First-principles data

formula; system; functional; remark; reaction enthalpy at 298 K [kJ/mol]
the gas-phase reaction Al(C2H5)2(acac) → AlH(C2H5)(acac) + C2H4; acac: acetylacetonate; r²SCAN+rVV10//PBE0-D3(BJ); not checked against measurements; 129.0